Calculations on BaSrNb2O6 (P4/mmm, #123) with MACE-MPA-0 (machine-learned potential) yield a volume of 13.9 Å³ per atom.
Calculations on KSbSe2 (P2/c, #13) (-3% (100) biaxial strain) with PET-MAD-S 1.6 (machine-learned potential) (remark: without LO-TO splitting) yield a maximum zone-center phonon frequency (no LO-TO splitting) of 220 cm⁻¹.
With r²SCAN, we obtain for Ba3ZrNb2O9 (Cmmm, #65) a formation energy from the elements of -3.32 eV atom⁻¹.
With rev-vdW-DF2, we obtain for V3MoSe6Te2 (Pm, #6) a mean distance between the vanadium site and the 6 closest atoms of 2.540 angstrom.
With rev-vdW-DF2, we obtain for SnGe3Se3Te (Pm, #6) (-0.75% [010] uniaxial strain) a volume of 25.7 Å³ per atom.
Calculations on AuScAg2 (Fm-3m, #225) with PBE yield a crystallographic density Dx of 10.25 g/cm3, a mean nearest-neighbor separation of 2.887 angstrom, a lattice constant a of 6.668 angstrom and a mean distance between the silver site and the 8 closest atoms of 2.887 angstrom.
With r²SCAN, we obtain for CrTaTe4 (P-6m2, #187) a degree of spin polarisation around EF of 27.64 % and a maximum site-projected spin moment of 2.686 Bohr magnetons.
With PBEsol, we obtain for ZrTa5C6 (P-3m1) (+2% uniaxial strain along [11-20]) a volume of 11.3 Å³ per atom.
With PBE, we obtain for In2GeHfO7 (Cm, #8) a formation energy from the elements of -2.09 eV atom⁻¹.
Calculations on InAl3N4 (P3m1, #156) with PBE yield a calculated minimum direct band gap of 1.420 eV.
Calculations on AlN with PBE yield a lattice constant a of 3.132 angstrom, a c of 5.024 angstrom, a crystallographic density Dx of 3.190 g/cm3 and a mean nearest-neighbor separation of 1.904 angstrom. Experiment gives it a = 3.112, c = 4.982 Å (300 K) and a density of 3.255 g/cm³.
With PBE, we obtain for ilmenite-type MnSnO3 (R-3) (-3% biaxial strain in the (0001) plane) a calculated bandgap of 0.18 eV.
With r2SCAN+rVV10, we obtain for CuSnO2 (P4mm, #99) (remark: doubtful: two programs disagree under rev-vdW-DF2) an electronic DOS in a window of about ±0.2 eV centered on the Fermi energy of 0.301 states/eV per atom and a Fermi velocity averaged over the Fermi surface of 4.319 10⁵ m/s.
With SevenNet-l3i5 (machine-learned potential), we obtain for InAlO3 (Cm, #8) (-2.25% [001] uniaxial strain) a volume of 11.7 Å³ per atom.
Calculations on Co2Ti2SiGe (P-6m2) (on the lattice of Co2Ni2SiGe) with r²SCAN yield an electronic DOS in a window of about ±0.2 eV centered on the Fermi energy of 0.845 states/eV per atom, a degree of spin polarisation around EF of -28.05 % and a maximum site-projected spin moment of 1.484 Bohr magnetons.
Calculations on Li2S (Pnma, #62) with HSE06@PBE yield a calculated minimum direct band gap of 5.117 eV.
With LDA+U, we obtain for MnPTe3 (C2, #5) a total magnetic moment per atom of 0.02 μ_B/atom.
Calculations on Pb2BiTaO6 (Amm2, #38) with MACE-MPA-0 (machine-learned potential) yield a volume of 17.6 Å³ per atom.
Calculations on forsterite (Mg2SiO4) (Pnma, #62) (under 7.5 GPa pressure) with r²SCAN yield an electron effective mass m* of 0.44 m_e.
Calculations on W2MoO9 (Cmmm, #65) with PBE (remark: doubtful) yield a directional harmonic mean hole mass ⟨1/mh*⟩⁻¹ of 1.944 m_e.
With PBEsol, we obtain for CdGaGeH (P3m1, #156) a calculated bandgap of 0.00 eV.
With r²SCAN, we obtain for Y2PF3 (Cmmm, #65) (under 6 GPa pressure) an electron effective mass m* of 0.86 m_e.
With PBE, we obtain for CaCdZn10 (P6/mmm, #191) an electronic DOS in a window of about ±0.4 eV centered on the Fermi energy of 0.368 states/eV per atom.
Calculations on PbCdSeTe (R3m, #160) (-1.6% [0001] uniaxial strain) with r²SCAN (remark: without LO-TO splitting) yield a maximum zone-center phonon frequency (no LO-TO splitting) of 134 cm⁻¹.